First-principles data

| compound | case | method | remark | final-state energy minus the summed energies of the separate neutral passivated site and gas-phase H2O molecule [eV] |
|---|---|---|---|---|
| silicon dangling bond back-bonded to three silicon atoms near the interface of Al2O3 with Si(001) | 0.5 Å into the Si from interface 2, the lower (001) face of Si against Al2O3, total charge 0, reaction: among the atoms of Si-Cl + H2O, a step that breaks Si-Cl, Al-O and O-H and forms Si-O, Al-Cl and O-H | hybrid DFT (HSE06) | one path at one site in one model; the products have a lower arrangement; not checked against measurements | -0.16 |